Simulation summary

an O vacancy near the interface of amorphous Al2O3 on amorphous In3GaZn2O8, 2.8 Å into the amorphous In3GaZn2O8 from interface 2, at a site bonded to 1 Ga + 1 In + 1 Zn; hybrid DFT (HSE06) (remark: one site in one model; a metastable level; the glass itself may hold the carrier; includes a wider rearrangement of the stack; not converged with the cell's size; this method missed its lab check); defect level (+1/0) above E_V of a-In3GaZn2O8: 2.14 eV; trap level (+1/0) below E_C of a-In3GaZn2O8: 0.12 eV; defect level (+1/0) above E_V of a-Al2O3: 2.63 eV; trap level (+1/0) below E_C of a-Al2O3: 2.80 eV
amorphous InZnO_x (In/Zn = 1/3), Zn atom (bonded to 4 O; 2.62 Å from the defect) at interstitial H (charge +1; as a hydroxyl; nearest metals Zn at 2.5 Å, Zn at 2.5 Å, Zn at 2.6 Å, Zn at 2.6 Å and Zn at 2.6 Å); HSE06 on r²SCAN geometries (remark: such values missed their lab check; a learned potential made the glass; includes a lasting rearrangement of the glass); ⁶⁷Zn NQCC (C_Q): 28.2 MHz
zinc-blende Si0.5Ge0.5 (F-43m), Cu substituting for Si (Cu(Si)), an ordered alloy, charge 0, spin 1/2, about Cs symmetry, nucleus: Cu with 4 Ge at 2.33 to 2.39 Å, part of the defect, 2.39 Å from the atom with the most spin; r²SCAN on HSE06 geometries (remark: transition-metal guests' couplings missed their lab check; not the lowest state that a search found; not HSE06's ground state; probably depends on the cell's size; a mean over unlike nuclei or directions; sensitive to the k-mesh; much of the isotropic part may be the PAW potential's error; rough, as it's sensitive to the k-mesh; the orbital term is left out, and may be large); isotropic hyperfine coupling constant a_iso for ⁶³Cu: -45.8 MHz
the reaction CHCHO* → CHCO* + H* on W(110); harmonic transition-state theory on optB88-vdW//rev-vdW-DF2 (remark: the same calculation in rev-vdW-DF2 missed its lab check on barriers); log10(k_1/s⁻¹), forward step, T = 200 °C: 7.5; log10(k_1/s⁻¹), forward step, T = 300 °C: 8.5; log10(k_1/s⁻¹), forward step, T = 400 °C: 9.2; log10(k_rev/s⁻¹) at 300 °C, per site at unit coverages: 2.7
α-cristobalite SiO2(101) with 4.9 single silanols per nm², C atom (bonded to H, 2 C and Y; one of 15 alike) of intact adsorbed YCp3, coverage 0.61 per nm²; r²SCAN on r²SCAN+rVV10 geometries; ground-state partial charge on C from Bader analysis: -0.19 e; Bader charge on C in the core-hole state, including the charge of the hole: -1.28 e; ΔN_Bader of the adsorbate (core-hole state minus ground state, overestimates charge transfer): 0.07; peak-to-peak variation of the initial-state carbon 1s shift among like atoms: 0.24 eV
reaction AlH(N(CH3)2)2* → AlH(N(CH3)2)* + N(CH3)2* on Al/Rh-terminated RhAl(110); rev-vdW-DF2; d_TS(Al-N), breaking bond: 2.68 Å; ν‡ (magnitude of the imaginary frequency, fixed slab): 158 1/cm; net Bader charge of the adsorbate at the transition state: 0.21 e; zero-point vibrational energy correction to the forward reaction barrier: -0.07 eV
adsorbed H2O on Al-terminated RuAl(100); rev-vdW-DF2 (remark: this method missed its lab check); adsorption energy E_ads (negative = bound): -0.60 eV
gas-phase reaction RhHI2 → RhI + HI; ωB97M(2)//PBE0-D3(BJ) (remark: not checked against measurements; a ground state's spin is unsure; spin-orbit coupling is treated only roughly); ΔH_rxn at 298 K: 173.7 kJ mol⁻¹